Calculated properties

formula, symmetry, functional, result
V2Mn3Ge2, R3m, DFT (r2SCAN), n(V 3d) per atom summed over filled states 3.9; EF-referenced center of mass of the occupied V 3d partial DOS -1.95 eV; n(Mn 3d) per atom summed over filled states 5.7; EF-referenced center of mass of the occupied Mn 3d partial DOS -2.85 eV; n(Ge 4s) per atom summed over filled states 1.5; EF-referenced center of mass of the occupied Ge 4s partial DOS -9.50 eV
BaMg2(PO4)2, "P-3, trigonal", DFT (r2SCAN), stiffness coefficient c11 117 GPa; stiffness coefficient c12 58.1 GPa; stiffness coefficient c13 53.0 GPa; stiffness coefficient c33 103 GPa; stiffness coefficient c44 22.0 GPa; stiffness coefficient c14 3.9 GPa
La2MoTe3O12, "Pnma, orthorhombic", r2SCAN shifted to the HSE06 gap, direct optical absorption onset E_onset at 1 μm⁻¹ 4.91 eV; theoretical onset energy in excess of the band gap Eg 0.06 eV; direct optical absorption onset E_onset at 10 μm⁻¹ 5.01 eV; α_dir(589 nm) 0.00 per μm; ideal solar conversion efficiency of a 0.5 micron thick PV cell without phonon-assisted absorption 0.0 %
PtRhSe4, "P2/m, monoclinic", r2SCAN+rVV10, compression modulus 68 GPa
ordered In0.5Ga0.5Se0.5S0.5, "P-3m1, trigonal", r2SCAN+rVV10 shifted to the HSE06 gap, theoretical onset energy in excess of the band gap Eg 0.15 eV; direct optical absorption onset E_onset at 10 μm⁻¹ 3.28 eV; α_dir(589 nm) 1.6 per μm; ideal solar conversion efficiency of a 0.5 micron thick PV cell without phonon-assisted absorption 22.1 %
In2F3, "P-1, triclinic", DFT (r2SCAN), electron density-of-states effective mass 0.36 mₑ; conduction band effective density of states Nc at 300 K 5.4e+18 cm⁻³; gap to the next-higher conduction band 3.31 eV; effective mass of a hole (m*h) 0.76 mₑ; hole density-of-states effective mass 2.0 mₑ; effective valence band density of states (300 K) 7.2e+19 cm⁻³
La2Pt3AlSn4, "P-4m2, tetragonal", DFT (r2SCAN), reflectivity at 450 nm 50 %; reflectivity at 550 nm 50 %; reflectivity at 633 nm 49 %; reflectivity at 650 nm 49 %
ZrAl2, P63/mmc, DFT (r2SCAN), atomic volume 17.6 A^3/atom